crystal  case  theory  remark  result
reaction Mo(Cp)* → Mo* + (Cp)* on Mo(111)  -  rev-vdW-DF2  this method puts whole depositions too far uphill  reaction energy with each species adsorbed separately 0.50 eV
adsorbate-free Ru(0001)  reaction Ta(NMe2)5 → Ta(NMe2)4* + NMe2* (dissociative adsorption), 1.01 nm² supercell  rev-vdW-DF2//r²SCAN+rVV10  not checked against measurements; other bonds change too  product energy referenced to the separated reactants -1.84 eV
a-SiO₂ slab with 4.1 surface OH per nm²  reaction [C5H9O2]* + HfCp(NMe2)3 → NMe2* + [C5H9O2]Hf(C5H5)(NMe2)2 (HfCp(NMe2)3 = (cyclopentadienyl)tris(dimethylamido)hafnium) at a full inhibitor layer of pivalic acid (bound by tBuCOOH + OH* → C5H9O2* + H2O; 2.8 per nm²), less one molecule per cell,, surface cell area 1.45 nm²  ωB97M-V//r²SCAN+rVV10  not checked against measurements; one patch of a glass that a learned potential made; the slab has a lower form  reaction energy with the products still adsorbed, referenced to the separated reactants -1.87 eV; energy of the separated products relative to the separated reactants -0.60 eV
clean tungsten (110) surface  reaction HfCl4 → HfCl3* + Cl* at a full inhibitor layer of benzaldehyde (bound by benzaldehyde → C7H5O* + ½ H2; 2.0 per nm²), surface cell area 1.48 nm²  rev-vdW-DF2//r²SCAN+rVV10  not checked against measurements; the inhibitors move aside, over an unknown barrier  reaction energy with the products still adsorbed, referenced to the separated reactants -1.31 eV